Computed values

At the optB88-vdW//rev-vdW-DF2 level, ring-opening reaction of cyclo[CCHCH(O)CHCHCH]* to adsorbed CHCCHCHCHCHO over Ru(0001) (remark: the same calculation in rev-vdW-DF2 missed its lab check) shows an activation energy from the adsorbed reactant of 0.84 eV.
At the rev-vdW-DF2 level, AlH3Cl(a) → AlH3(a) + Cl(a) on the Mo(110) facet (remark: this method missed its lab check; a bond is so stretched that an adsorbate may be little more than its pieces) shows an activation energy from the adsorbed reactant of 0.26 eV.
According to RPBE//rev-vdW-DF2, SiSiSi(a) → Si2(a) + Si(a) on the Rh(111) facet (remark: an adsorbate's atoms are at most weakly bonded to each other) has an activation energy from the adsorbed reactant of 0.16 eV.